Simulation summary

compound & case & theory & remark & result \\
\hline
GaN–amorphous Zr0.7Lu0.3O1.85 interface & - & r²SCAN with hybrid band edges & a learned potential made the glass; this method failed a lab check: barrier for electrons & band offset CBM(insulator) − CBM(semiconductor) 1.431 eV \\
interface between Ti3Ga and β-Ga2O3(100) & - & r²SCAN with HSE06 band edges & this method failed its lab check & electron injection barrier 0.05 eV; hole injection barrier 4.13 eV \\
AlSb/In0.0625Ga0.9375Sb on AlSb(001) & - & HSE06+SOC & - & band offset CBM(second layer) − CBM(first layer) -0.627 eV; band offset VBM(first layer) − VBM(second layer) -0.496 eV; calculated energy gap of the first layer 1.543 eV; calculated energy gap of the second layer 0.420 eV \\
TiCu2Al on diamond(111) & - & r²SCAN & - & interfacial energy per unit area (γ_int) 2.53 J m-2 \\
As on the shared Ge/Si sublattice at the interface of Ti5Si3(0001) with Si0.5Ge0.5(111) & 1.88×10¹⁴ per cm² & r²SCAN & another sort of site lies lower; an idealized interface; this method failed its lab check & ΔSBH for electrons (doped − undoped) -0.01 eV \\
amorphous BaMgO2 on GaN & - & r²SCAN with hybrid band edges & a learned potential made the glass & band offset VBM(semiconductor) − VBM(insulator) 0.195 eV \\
Ag on AlN(10-10) & - & r²SCAN with HSE06 band edges & this method failed its lab check & electron injection barrier 2.98 eV; hole injection barrier 2.63 eV \\
GaN–amorphous Si0.6Dy0.4O1.54N0.17 interface & - & r²SCAN with hybrid band edges & a learned potential made the glass; 4f levels left out & band offset VBM(semiconductor) − VBM(insulator) 0.608 eV \\
Ir(001) on MgF2(100) (rutile structure) & - & r²SCAN+rVV10 & - & interfacial distance 2.24 Å \\
crystalline Ta3WN4–amorphous ZrO2 interface, with 7 O/nm² at the interface & - & r²SCAN with HSE06 band edges & a learned potential made the glass; doubtful & hole injection barrier 2.905 eV \\
hexagonal InN(11-20)/zinc-blende BeTe(110) heterointerface & - & r²SCAN+rVV10 with HSE06 band edges & - & band offset VBM(film) − VBM(substrate) -0.42 eV; band offset CBM(film) − CBM(substrate) -2.12 eV \\
Re(0001)/Si2N2O(010) (sinoite structure) & - & r²SCAN+rVV10 & this method failed its lab check & work of separation W_sep 2.47 J m-2; metal–substrate work of adhesion W_a (not exceeding 2σ_metal) 2.47 J m-2; equilibrium wetting angle θ_eq 103 deg \\
tetragonal Sn(100)/cubic InP(110) interface & - & r²SCAN+rVV10 & - & minimum interfacial distance 2.64 Å; interface dipole barrier -0.63 eV \\
interface between NbIr3 and GaN(000-1) & - & r²SCAN & - & interfacial energy per unit area (γ_int) 1.69 J m-2 \\
I-42d MgSiAs2(100) on C2/m MnPS3(001) & - & r²SCAN+rVV10 with HSE06 band edges & - & band offset VBM(film) − VBM(substrate) 1.79 eV; band offset CBM(film) − CBM(substrate) 0.56 eV \\
Al3Sc(111)/ZrO2-ended BaZrO3(001) (cubic perovskite structure) & - & r²SCAN+rVV10 & this method failed its lab check & work of separation W_sep 1.16 J m-2; metal–substrate work of adhesion W_a (not exceeding 2σ_metal) 1.16 J m-2; equilibrium wetting angle θ_eq 103 deg \\
Pd(111)/PbF2(110) (fluorite structure) & - & r²SCAN+rVV10 & this method failed a lab check: a work of adhesion's change between two substrates & work of separation W_sep 0.78 J m-2; metal–substrate work of adhesion W_a (not exceeding 2σ_metal) 0.78 J m-2; equilibrium wetting angle θ_eq 126 deg \\
GaN–amorphous Al0.7Si0.3O0.66N0.66 interface & - & dielectric-dependent PBE0 & a learned potential made the glass & calculated E_g of the dielectric 5.373 eV \\
interfacial phosphorus impurity on germanium lattice sites, TiGe2(010) on Ge(001) & 1.24×10¹⁴ per cm² & r²SCAN & the contact is strongly strained; an idealized interface; this method failed its lab check & ΔE vs. main interface site (Ge site, 3rd atomic layer of TiGe2) 0.18 eV; energy change on moving the impurity from the main interface site to the Ge site in the bulk of TiGe2 0.40 eV \\
rhombohedral NaInSe2(10-14)/monoclinic As2Se3(010) heterointerface & - & r²SCAN+rVV10 with HSE06 band edges & - & band offset VBM(film) − VBM(substrate) -0.08 eV; band offset CBM(film) − CBM(substrate) -0.26 eV \\
cubic AuZn(110) contact on orthorhombic Ge2ON2(110) & - & r²SCAN+rVV10 with HSE06 band edges & this method failed a lab check: a barrier's change between two metals on one substrate & electron injection barrier 1.70 eV; hole injection barrier 2.75 eV \\
Ni3B on 3C-SiC(110) & - & r²SCAN with HSE06 band edges & this method failed its lab check & electron injection barrier 0.54 eV; hole injection barrier 1.68 eV \\
LaZn on amorphous HfO2 & - & r²SCAN & a learned potential made the glass & electrode work function (WF) after interface cleavage 2.678 eV; unrelaxed W_sep 2.856 J m-2 \\
Pt3Fe–amorphous ZrO2 interface & - & r²SCAN & a learned potential made the glass; this method failed a lab check: effective work function on HfO₂ & effective work function (EWF) 4.927 eV \\